DFT-r2SCAN gives GaTa4C3 (R-3m, #166) a formation energy of -0.60 eV/atom.
DFT-r2SCAN gives Li5Sr (P6/mmm) a formation energy of 0.00 eV/atom.
DFT-r2SCAN gives NbSrO2N (P4mm, #99) a formation energy of -2.53 eV/atom.
r2SCAN+rVV10 predicts that CsSb(SO4)2 (P1) has a formation energy of -1.64 eV/atom.
DFT-r2SCAN gives TaLiS3 (R3c, #161) a formation energy of -1.14 eV/atom.
DFT-PBEsol predicts that YSrS2 (R-3m, #166) has a formation energy of -2.15 eV/atom.
r2SCAN+rVV10 gives LuZrTcZn (P4mm) a formation energy of -0.35 eV/atom.
DFT-r2SCAN gives Sc2NCl (R-3m) a formation energy of -1.84 eV/atom.
DFT-r2SCAN gives LiPtH2 (Pmmm) a formation energy of -0.32 eV/atom.
DFT-r2SCAN gives MnGe3Te4 (R3m) a formation energy of -0.14 eV/atom.
DFT-r2SCAN gives Ga2InNi3 (P6/mmm, #191) a formation energy of -0.34 eV/atom.
DFT-r2SCAN gives NaLiWO4 (Cmcm) a formation energy of -2.30 eV/atom.
r2SCAN+rVV10 gives La3CaON3 (R3m, #160) a formation energy of -1.97 eV/atom.
DFT-r2SCAN predicts that CdBaLi4 (Cmcm, #63) has a formation energy of -0.11 eV/atom.
DFT-r2SCAN gives AuCs2 (Cmcm, #63) a formation energy of -0.22 eV/atom.
rev-vdW-DF2 predicts that SnTlClF2 (Amm2, #38) has a formation energy of -1.75 eV/atom.